With r2SCAN+U, we obtain for La<sub>2</sub>NiCoO<sub>6</sub> (P2<sub>1</sub>/c, #14) a formation energy from the elements of -2.53 eV atom⁻¹.